Computed values

MACE-MPA-0 (machine-learned potential) gives a sheet of BiSbSe3 (remark: without LO-TO splitting) a highest-frequency Γ mode without LO–TO splitting of 215 cm^-1.

r2SCAN gives SiC (space group P-6m2, no. 187) (remark: doubtful: it includes the strain energy of another functional's geometry) a relative total energy (P63mc phase taken as zero) of 1480 meV/atom.